Calculated properties

## Mg2AgIn2 (Amm2)
DFT-r2SCAN results
nearest-neighbour bond length d(Ag–In): 2.77 Å
nearest-neighbour bond length d(Mg–Ag): 3.05 Å
nearest-neighbour bond length d(Mg–In): 3.10 Å

## PbCuCo2F8 (lead copper cobalt fluoride) (Cmmm)
r2SCAN+U results
distance to the convex hull: 85 meV atom⁻¹
volumetric mass density: 5.48 g/cm3
E_form (SOC): -2.176 eV/atom

## Ag2GeBr4 (Fdd2)
DFT-HSE06 results
theoretical E_g^dir: 3.17 eV
theoretical band gap in the presence of spin-orbit coupling: 2.92 eV

## CaNiAl3 (Pnma)
DFT-r2SCAN results
interband contribution to ε_2 at 3 eV: 16
interband contribution to ε_2 at 5 eV: 7.1